DFT results

The recoil ejection of H from the surface of hydrogen-terminated silicon (100) in the 2×1 reconstruction (one H at each end of every dimer) (kick 50° from the outward normal at a random open azimuth to the H atom, which has 1 H-Si bond to the surface and is outermost, 1.18 nm² cell at 0 K) was studied in DFT (r2SCAN), where its length of the H-Si bond anchoring it to the surface prior to recoil equals 1.49 Å and its Bader partial charge on the recoil hydrogen atom before it is kicked equals -0.61 e.